{"formula": "two-atom system of uncharged Si and P in free space", "case": "lowest-energy state found, with respect to the isolated atoms", "xc": "scalar-relativistic MP2", "remark": "not checked against measurements", "interaction potential at an internuclear distance of 1.5 Å [eV]": 2.903, "interaction potential at an internuclear distance of 1.6 Å [eV]": -0.125, "interaction potential at an internuclear distance of 1.8 Å [eV]": -2.983}